DFT results

Calculations on a B atom (bonded to 3 Cl, and to Si of the surface) of intact adsorbed BCl3 on bare NiSi(010), in the setting Pnma, whose b is the shortest axis (coverage 0.89 per nm²) with r²SCAN on r²SCAN+rVV10 geometries (remark: the thin slab distorts; the surface is metastable, as it has a lower form; at best metastable, as a reacted form is lower) yield a Bader charge on B in the ground state of 0.92 e, a Bader charge of B with the core hole (hole charge included) of -0.10 e and an adsorbate Bader electron gain in the core-hole state (overstates charge transfer) of 0.78.

Calculations on an H atom (neighbours Ga at 1.57 Å (which has 3 O); nearest O at 2.65 and 2.75 Å) at an O vacancy holding two H (charge 0; as two H on metals; the missing O was bonded to 3 Ga; nearest metals Ga at 1.6 Å, Ga at 2.2 Å, Ga at 3.1 Å, Zn at 3.2 Å and Ga at 3.3 Å) in non-crystalline Ga-Zn oxide of metal composition Ga:Zn = 2:1 with HSE06 on r²SCAN geometries (remark: such values missed their lab check, which had only other elements; a learned potential made the glass) yield a ²H C_Q of 0.071 MHz and an electric-field-gradient (EFG) asymmetry η of 0.08.

Calculations on Cu interstitial in a-GeO2 (total charge +1, EF halfway between the band edges, sample mean over cells with the metal at each cell's lowest-energy site) with DFT-r2SCAN (remark: not checked against measurements; a learned potential made the glass) yield an incorporation energy with respect to bulk Cu of 0.29 eV and an E_sol (ref. free Cu atom) of -3.61 eV.

Calculations on substitutional defect Ru_W in an unsupported 2H-WSe2 sheet one monolayer thick with rev-vdW-DF2 yield a favoured charge state q for EF in the middle of the gap of 0.00 e.

With transition-state theory with Eckart tunneling on ωB97M-V//ωB97X-D3(BJ), we obtain for the protonolysis reaction TiCl4 + (CH3)2NNH2 → Ti(CH3N(CH3)NH)Cl3 + HCl in the gas phase (remark: this method missed its lab check on rates) a log10 k at 100 °C (high-pressure limit, k in cm³ molecule⁻¹ s⁻¹) of -16.7, a log10 k at 200 °C (high-pressure limit, k in cm³ molecule⁻¹ s⁻¹) of -16.3, a log10 k at 300 °C (high-pressure limit, k in cm³ molecule⁻¹ s⁻¹) of -16.0 and a log10 k at 400 °C (high-pressure limit, k in cm³ molecule⁻¹ s⁻¹) of -15.8.

Calculations on the surface reaction CCHCHCCHC_ads → CCHCHC_ads + CHC_ads over Rh(111) with rev-vdW-DF2 (remark: not checked against measurements) yield a reaction energy for separately adsorbed reactants and products of 0.28 eV.

Calculations on gaseous MoH(CO)⁺ (quintet, cation of: carbonylhydridomolybdenum) with ωB97X-D3(BJ) yield a vibrational zero-point energy of 0.349 eV.

With DFT-HSE06, we obtain for a Sb substitutional on Zn in zinc-blende ZnSe an emission linewidth at 300 K for hole capture by the 0 charge state of 0.39 eV.

With PBEsol on rescaled r²SCAN geometries, we obtain for the C–vacancy complex in copper (Fm-3m, #225) (C adjacent to 5 Cu) (remark: not checked against measurements) a binding energy Eb between the vacancy and the C interstitial (zero-point vibrations omitted, positive if binding is favourable) of 0.17 eV and an Eb(C–vacancy) for interstitial C (positive = bound, incl. r²SCAN ZPE) of 0.19 eV.

Calculations on interstitial O in α-quartz SiO2 (P3221) (in its lowest form at each charge) with DFT-r2SCAN (remark: the supercell may bias an open shell's anisotropy; not checked against measurements) yield a lowest principal value of the elastic dipole tensor for q = -1, EF = E_VBM (positive = expansive) of -2.0 eV, an elastic dipole tensor, middle principal component, q = -1, EF at VBM, positive if the defect expands the lattice of 1.6 eV and a largest principal value of the elastic dipole tensor in charge state -1 with the Fermi level at the VBM (positive for lattice expansion) of 7.1 eV.

Calculations on polar orthorhombic (Pca21) ZrO2 with Sm on 12.5% of the cation sites and compensating vacancies on 3.12% of the O sites (no applied stress, random alloy modelled by one Zr28Sm4O62 SQS, single-domain, axis convention: 1 the longest axis, 3 parallel to P on the fluorite-referenced branch) with DFT-HSE06 (remark: not checked against measurements; a more distorted form of the stress-free polar phase is lower) yield a stiffness matrix element C11 of 311 GPa, a stiffness matrix element C22 of 363 GPa, a stiffness matrix element C33 of 378 GPa, a stiffness matrix element C23 of 133 GPa, a stiffness matrix element C13 of 105 GPa and a stiffness matrix element C12 of 126 GPa.

With harmonic transition-state theory on RPBE//rev-vdW-DF2, we obtain for the reaction chd* → cyclo[CH2CHCHCHCHCH]* + H* on Al-terminated γ-TiAl(110) (chd: 1,3-cyclohexadiene) a log10 of the reverse rate constant in s⁻¹ at 300 °C, per site at unit coverages of 4.0 and a log10 of the reactive sticking coefficient at 300 °C of -13.2.

Calculations on SiHF3 on Co/Si-terminated CoSi(100) with RPBE//rev-vdW-DF2 (remark: the same calculation in rev-vdW-DF2 missed its lab check on binding energies) yield an adsorption Gibbs free energy ΔG_ads(T, p) at T = 200 °C and p = 10 Pa, harmonic approximation of 0.59 eV, an adsorption Gibbs free energy ΔG_ads(T, p) at T = 300 °C and p = 10 Pa, harmonic approximation of 0.83 eV and an adsorption Gibbs free energy ΔG_ads(T, p) at T = 400 °C and p = 10 Pa, harmonic approximation of 1.07 eV.

Calculations on interstitial Ag in wurtzite GaN (P63mc) (in its lowest form at each charge) with DFT-HSE06 (remark: not checked against measurements) yield a lowest principal value of the elastic dipole tensor for q = +2, EF = E_VBM (positive = expansive) of 24.8 eV, an elastic dipole tensor, middle principal component, q = +2, EF at VBM, positive if the defect expands the lattice of 25.6 eV and a largest principal value of the elastic dipole tensor in charge state +2 with the Fermi level at the VBM (positive for lattice expansion) of 26.0 eV.

With r²SCAN ΔSCF on r²SCAN+rVV10 geometries, we obtain for an I atom (bonded to C, and to 3 Mo of the surface) of intact adsorbed EtI on clean Mo(110) surface (coverage = 0.89/nm2) (remark: not checked against measurements; at best metastable, as a reacted form is lower) a core-level I 3d5/2 binding-energy shift (relative to I bonded to C in gaseous EtI, after adding the adsorbate-free surface's work function) of -1.07 eV, an initial-state part of the I 3d5/2 shift (relative to I bonded to C in gaseous EtI, after adding the adsorbate-free surface's work function) of 2.21 eV and a final-state (screening) part of the I 3d5/2 shift (relative to I bonded to C in gaseous EtI, after adding the adsorbate-free surface's work function) of -3.28 eV.

Calculations on an O atom (bonded to 1 In, 2 Ga and 1 Zn at 1.85 to 2.24 Å) (the lower in coupling of 2 such) in amorphous oxide with a metal composition of In:Ga:Zn = 1:2:1 (melt-quench model no. 1, without defects) with LAK on r²SCAN geometries (remark: such values missed their lab check; a learned potential made the glass) yield an electric quadrupole coupling constant C_Q of the O-17 nucleus of -2.16 MHz.

With r²SCAN+rVV10, we obtain for the reaction P=O + HF → P(F)-OH of one molecule with one P=O bond in phosphosilicate glass (PSG) with P:Si = 1:8 (Si32P4O74 model) (at one 1.45 Å bond picked as typical, with the attacked P bonded to O at 1.45, O at 1.55, O at 1.55 and O at 1.59 Å, and the double bond's O to 1 P, in the product) (remark: the glass is a bond-switching model) a distance from the attacked P to the double bond's O of 1.56 Å, a d(P–F) between the attacked atom and the F from the molecule of 1.70 Å, a r(F_mol···H_transferred) of 1.99 Å and a distance from the double bond's O to the transferred H of 0.98 Å.

With HSE06 on r²SCAN+rVV10 geometries, we obtain for tetragonal (P42/nmc) ZrO2 with Ca on 6.25% of the cation sites and compensating vacancies on 3.12% of the O sites (clamped to the polar phase's (111) plane at +2% biaxial strain, in its own lowest orientation, one quasi-random Zr30Ca2O62 cell) (remark: not checked against measurements; the tetragonal cell is distorted, and is tetragonal only on average) a calculated band gap (counting any defect levels) of 5.50 eV.

With r²SCAN+rVV10//rev-vdW-DF2, we obtain for the surface reaction Ir(CH2CHCH2)2_ads → Ir(CH2CHCH2)_ads + CH2CHCH2_ads over Ir(111) (remark: this method puts whole depositions too far uphill) a reaction energy for separately adsorbed reactants and products of -0.19 eV.

Calculations on the cleavage of the Hf–O bond by HF in water for the Hf(OH)3-OHf(OH)3 cluster model of HfO2 (3 additional explicit water molecules, 1 M etchant, pathway in which the metal first binds the incoming group) with ωB97M-V/SMD//B3LYP-D4 (remark: this method missed its lab check; the metal has fewer neighbors than in many solids, so may react far more easily than its film; the metal may hold too few waters; ωB97M-V's barriers on metals are below measured ones; forms with a further bridge, which can be much lower, were left out) yield a contribution of the gas-phase electronic energy to Δ‡G at T = 25 °C of 94.0 kJ/mol, a continuum solvation contribution to ΔG‡ at 25 °C of -38.6 kJ/mol, a ZPE contribution to ΔG‡ at 25 °C of -1.0 kJ/mol, a thermal contribution to the activation enthalpy (excluding zero-point energy) at 25 °C of -3.7 kJ/mol and an entropic contribution (−TΔS‡) to the Gibbs free energy of activation at 25 °C of 7.5 kJ/mol.

With r²SCAN+rVV10, we obtain for GeH4 adsorbate on NH2/NH-terminated β-Si3N4(0001) (6.0 NH2 nm⁻², 6.0 NH nm⁻²) (non-dissociative adsorption, θ = 0.67 nm⁻²) a surface deformation energy of 0.01 eV, a distortion energy of the adsorbate, E_dist,ads of 0.00 eV, an interaction energy between the deformed adsorbate and the deformed surface of -0.24 eV, a non-local van der Waals contribution to the adsorption energy of -0.15 eV, an adsorption ΔZPE of 0.03 eV and a harmonic wavenumber of the highest-frequency adsorbate mode of 2198 1/cm.

Calculations on electron-impact dissociative attachment of VOCl2 gas forming VOCl and Cl⁻ with ωB97M-V//ωB97X-D3(BJ) (remark: not checked against measurements; unsure, as CCSD(T) disagrees) yield a thermochemical onset at 0 K of 0.31 eV.

With DFT-r2SCAN, we obtain for B-doped 4H-SiC (P6₃mc, 1.56% of C sites substituted, 7.6×10²⁰ cm⁻³) (periodically repeated neutral dopants, k site coordinated by 4 Si, r2SCAN lattice constants of the pristine host, site symmetry 3m, no SOC) (remark: not checked against measurements) a calculated band gap of the pristine host of 2.605 eV.

Calculations on dissociative electron capture by gaseous YCl3(PH3) to form the YCl3⁻ anion and neutral PH3 with r²SCAN-D4//ωB97X-D3(BJ) (remark: not checked against measurements) yield a thermochemical onset at 0 K of -0.75 eV.